compound, space group, theory, result
GdCl₃ (gadolinium chloride), "Cmcm, No. 63", r2SCAN+rVV10 shifted to the HSE06 gap, refractive index at long wavelengths 1.91; electronic permittivity 3.66; refractive index at 589 nm 1.95; birefringence at long wavelengths 0.088; birefringence at 589 nm 0.095; Abbe number 38
BaRhV₂O₈, "P3̄, No. 147", r²SCAN, mean Bader basin volume (Ba) 24.0 Å³; mean Bader basin volume (Rh) 10.5 Å³; mean Bader basin volume (V) 7.8 Å³; mean Bader basin volume (O) 15.4 Å³